Simulation summary

crystalline ZrN on amorphous HfO2 with 7 O/nm² between them by r2SCAN with HSE06 band edges (remark: a learned potential made the glass; doubtful) => φ$_{Bp}$ 3.481 eV